DFT results

compound  symmetry  lab value  method  ε$_s$
InGa$_2$N$_3$  Cc  -  DFT (r2SCAN)  11.3
CaMn$_2$F$_6$  P4$_2$/mnm  -  r2SCAN+U and HSE06  7.2
Ba2MgSi2O7  P-421m  Ba2MgSi2O7 (phase not stated): static permittivity 7 (ceramic, microwave frequency)  DFT (r2SCAN)  7.8
BaCa$_2$P$_2$  P$\bar{3}$m1  -  r2SCAN and r2SCAN+rVV10  13.8
BaSiS$_3$  C2/c  -  r2SCAN and r2SCAN+rVV10  8.0
CoMnS$_2$  P$\bar{4}$m2  -  r2SCAN+U+rVV10 and HSE06  10.3
HoNiBi  F-43m  -  DFT (r2SCAN)  22.7
Sc$_4$V$_2$O$_9$  P$\bar{3}$c1  -  r2SCAN+U and HSE06  25.1
potassium lanthanum ferrocyanide  P$\bar{3}$1c  -  DFT (r2SCAN)  6.0
CaZn2MnF8  I-4  -  r2SCAN+U and HSE06  18.6
VB$_2$O$_4$  C2/c  -  r2SCAN+U and HSE06  6.8
BaGeOF$_4$  Pbcm  -  DFT (r2SCAN)  9.6
BaCa$_2$Se$_3$  P$\bar{3}$m1  -  r2SCAN and r2SCAN+rVV10  11.5
Ca$_2$In$_2$O$_5$  Pnma  -  DFT (r2SCAN)  13.0
Cs$_2$VF$_6$  Immm  -  r2SCAN+U and HSE06  5.5
Cs$_3$Y$_2$Br$_9$  R$\bar{3}$c  -  r2SCAN and r2SCAN+rVV10  6.9
SrAu$_2$SnSe$_4$  I222  -  r2SCAN and r2SCAN+rVV10  15.0
CdSnAsP  I2$_1$2$_1$2$_1$  -  r2SCAN and r2SCAN+rVV10  15.0
Lu2Ge2O7  P41212  -  DFT (r2SCAN)  10.8
SrZnFe(PO4)2  P-1  -  r2SCAN+U and HSE06  9.0
Zn3Mn9O16  P-4m2  -  r2SCAN+U and HSE06  10.8
LiBaB3S6  Cc  -  DFT (r2SCAN)  6.7
Ba$_3$CoSb$_2$O$_9$  P6$_3$/mmc  -  r2SCAN+U and HSE06  18.4
Dy$_2$Cu(SO$_4$)$_2$(TeO$_3$)$_2$  P$\bar{1}$  -  r2SCAN and HSE06  9.2